Calculated properties

Task: estimate the r2SCAN+U result for iron tetrapolyvanadate (P21/c).
Answer: hole effective mass along the b axis 3.7 m_0, mh at 4° to [100] 6.1 m_0 and valence-band hole effective mass at an angle of 4° to the reciprocal axis c* 45 m_0

Q: What does r2SCAN give for Co2Se4V (C2/m)?
A: The orbital-resolved DOS at EF for Co 3d (eV⁻¹ per Co atom) is 0.42, the orbital-resolved DOS at EF for V 3d (eV⁻¹ per V atom) is 0.78 and the orbital-resolved DOS at EF for Se 4p (eV⁻¹ per Se atom) is 0.20.